Computed values

ReSr₃H₇ in #194, uniaxially strained by -1.5% along [0001] by AM05 (remark: doubtful) → hole eff. mass (directional harmonic avg.) 2.121 m0
Co₂BeO₃ in #44, -2% (001) biaxial strain by SevenNet-l3i5 (machine-learned potential) → average volume per atom 10.4 A^3/atom
AlB₃N₄ in #12, +0.5% (001) biaxial strain by rVV10 → a 9.180 Å, unit-cell edge length b 5.296 Å, unit-cell parameter c 6.730 Å, theoretical density 2.544 g/cm^3, average nearest-neighbor distance 1.506 Å, minimum distance from N to its nearest neighbors 1.448 Å
Sr2HfZrO6 in I4/m by MACE-MPA-0+D3(BJ) (machine-learned potential) (remark: without LO-TO splitting) → highest Γ-point phonon frequency 793 1/cm